formula & symmetry & case & method & result \\
\hline
h-BN & P6$_3$/mmc, #194 & $\mathrm{Ru_{B}}$ & r2SCAN+rVV10 with HSE06 band edges & (1-/2-) double acceptor level below the conduction band 0.41 eV \\
Sr$_2$Pt & Pnnm, #58 & - & r2SCAN & EFG V$_{zz}$ (Pt) -5.24 ×10²¹ V/m²; EFG asymmetry (Pt) 0.12 \\
FrAuBr$_3$ & I4/mmm, #139 & - & r2SCAN+rVV10 shifted to the HSE06 gap & refractive index at 589 nm 1.62 \\
In2HfS3 & P21/m & - & r2SCAN+rVV10 & EFG asymmetry (Hf) 0.68 \\